## orthorhombic GeCSi6 (space group No. 35)
r²SCAN results
average volume per atom: 18.8 Å³/atom